DFT results

1. substrate-free 1L-MoSi2N4 with one adsorbed Au atom: HSE06 (remark: such sites, shapes and spins missed their lab check) Au atom height h relative to the outer atomic plane of the sheet at charge 0 2.61 angstrom, QB(Au) at q = 0 -0.07 e, net spin polarization N_↑ − N_↓ in the -1 charge state 0.0 μB, nearest-neighbour Au–Si distance in charge state -1 2.30 angstrom, Au atom height h relative to the outer atomic plane of the sheet at charge -1 2.85 angstrom, QB(Au) at q = -1 -0.67 e